With r²SCAN, we obtain for CaPtO3 (Cmcm) a mass density of 8.23 g/cm^3, a decomposition energy ΔEd (compound minus competing phases) of -16 meV/atom and a cohesion energy of 5.05 eV per atom.